[r2SCAN+rVV10 on rescaled rev-vdW-DF2 geometries] one Sc atom filling a single Si vacancy in the uppermost plane of the Co/Si-terminated CoSi2 (110) facet (remark: the same calculation in rev-vdW-DF2 missed its lab check on pure metals): E_f(Sc_Si) with respect to solid Sc and Si = -0.62 eV, E_seg (vs. equivalent site 3.8 Å deep, negative when this site is preferred) = -1.14 eV
[hybrid DFT (HSE06)] O vacancy in amorphous In–Ti–O with a cation ratio In:Ti of 5:1 (remark: a learned potential made the glass; not checked against measurements; the RPA puts such levels lower in energy; single trapped electrons weren't searched, and may be lower in hybrids; leaves out sites that trap nothing; some of its traps are shallow in r2SCAN, and may ionise in a larger cell): transition energy E(+2/0), standard deviation over sites = 0.35 eV, standard deviation of the (+2/0) charge transition level over sites, after any downhill hop in each charge state = 0.32 eV, σ[ε(+2/0)] over sites, both charges kept on one site = 0.41 eV
[PBEsol on r2SCAN+rVV10 geometries] t-ZrO2 (101) slab in vacuum (P42/nmc, 6 cation layers), indexed on a 3.6 × 3.6 × 5.2 Å cell, bare, doped with 2 Dy for Zr and 1 O vacancy per 45 Å² cell, dopants in the outermost cation layer (remark: not checked against measurements): incorporation energy per Dy dopant from C-type Dy2O3, with monoclinic ZrO2 as by-product = -0.636 eV per Dy, doping-induced shift of the dopant-side vacuum level relative to the far-side vacuum level = -0.46 eV
[DFT (PBEsol)] perovskite PbTiO3, (110) film at 0% biaxial strain, space group P1, pseudocubic axes a ≤ b, single domain at 0 K and fixed strain (remark: the same calculation in r2SCAN+rVV10 missed its lab check; the cell is polar, so this may be a frozen ferroelectric's response; r2SCAN+rVV10 missed a lab check of how strain shifts anatase's soft mode): out-of-plane induced polarization at 1 MV/cm (softer sense) = 8.92 μC/cm², out-of-plane W_st at 1 MV/cm (softer field polarity) = 4.63 J/cm³
[rev-vdW-DF2] Al(C2H5)3* → Al(C2H5)2* + C2H5* over Al3Sc(111) terminated by Al and Sc, C2H5 precoverage 5.2 nm⁻², 1.16 nm² cell (remark: the layer rearranges into a higher form than its reference, and a lower one may exist): aluminum-carbon distance in the activated complex (bond being broken) = 2.87 Å, ν_imag of the transition state (magnitude, slab frozen) = 90 cm⁻¹, net atomic Bader charges summed over the adsorbate in the transition state = -0.74 e, change in forward activation energy on including zero-point energy = 0.05 eV
[PBEsol on HSE06 geometries] antiferrodistortive SrTiO3, Ir_Ti defect, charge +1, spin 1, about C1 symmetry, nucleus: Ir with 6 O at 1.88 to 1.98 Å, part of the defect and with the most spin (remark: transition-metal guests' couplings missed their lab check; much of the isotropic part may be the PAW potential's error; the PAW potential made test molecules' isotropic parts too large; some of the distortion may be the host's own; the orbital term is left out, and may be large; the isotropic part lacks core polarization): isotropic hyperfine constant a_iso of iridium-193 = -47.0 MHz
[r2SCAN+rVV10] amorphous-phase MgSiO3, one Ne atom, at one cell's lowest site, centred 2.7 Å from the nearest atom of the undisturbed glass, closest contact Ne to O 2.83 Å, at rest (remark: a learned potential made the glass; bonds of the glass change; counted from a lower form of the glass): Bader charge on Ne = -0.03 e, Δr_max of the host atoms = 1.05 Å, strain energy of the glass network = 0.00 eV
[HSE06 on r2SCAN geometries] amorphous phase of In-Ga-Zn-O with 3:2:1 cation stoichiometry, O atom (bonded to 2 In and 2 Zn; 3.52 Å from the defect) at an O vacancy (charge 0; the missing O was bonded to 1 In, 2 Ga and 1 Zn; nearest metals Ga at 1.8 Å, In at 1.8 Å, Zn at 2.5 Å, Ga at 2.5 Å and Ga at 3.5 Å) (remark: such values missed their lab check; a learned potential made the glass): NQCC C_Q for ¹⁷O = 3.27 MHz
[HSE06 on r2SCAN geometries] amorphous In-Ga mixed oxide with a molar In-to-Ga ratio of 2:1, In atom (bonded to 5 O; to 6 O without the defect; 3.67 Å from the defect) at interstitial H (charge -1; as a hydroxyl; nearest metals In at 2.4 Å, In at 2.5 Å, In at 2.5 Å, In at 2.6 Å and Ga at 3.0 Å) (remark: such values missed their lab check, which had only other elements; a learned potential made the glass; metals trap two of the electrons, and in HSE06 such forms are almost never as stable as charge +1; includes a lasting rearrangement of the glass): C_Q (e²qQ/h) of ¹¹⁵In = 219 MHz
[hybrid DFT (HSE06)] HfZrO4 (Pc), C on O's site next to Y on Zr's site, an ordered alloy, in its lowest form at each charge (remark: the supercell may bias an open shell's anisotropy; not checked against measurements): formation energy shift per percent of tensile biaxial (001) strain, q = +2, at E_F = E_V = -216 meV/%, first derivative of the defect formation energy with respect to tensile strain, [100] uniaxial stress, q = +2, Fermi level pinned at the top of the valence band = -69 meV/%
[PBE0-D3(BJ) on r2SCAN+rVV10 geometries] amorphous La2Si2O7, reaction La-O + NH3 → La-NH2 + H-O of one molecule with one La-O bond, at one 2.16 Å bond picked for a low transition state and for a low product, with the attacked La bonded to 6 O, and the leaving O to 3 La at angles of 127° and 138° to the bond (remark: a learned potential made the glass): calculated electronic gap of the cell at k = 0 before the gas molecule enters = 6.68 eV, calculated zone-center band gap of the supercell with the intact molecule next to the reaction site = 6.82 eV
[DD-r2SCAN] hexagonal La2O3 (P-3m1), Ni on La's site, net spin 4 μB at charge +1 and 3 μB at charge 0 (remark: the same atoms are lower as another defect): generalized coordinate change ΔQ, charge states +1/0 = 3.58 amu^½ Å, ΔR_max between charge states +1 and 0 = 0.23 Å